* NaTaO₃ crystallized in a perovskite lattice, (001) film at +2% biaxial strain, space group Cm: DFT (PBEsol) (remark: not checked against measurements) calculated band gap E_g 2.5 eV
* a bilayer of H-MoSTe (Te-Mo-S from the bottom) on H-MoSTe (S-Mo-Te from the bottom) in AbA BcB stacking, sites lettered from the bottom, anions in capitals: rev-vdW-DF2 with spin-orbit coupling (remark: not checked against measurements) calculated band gap E_g 0.9 eV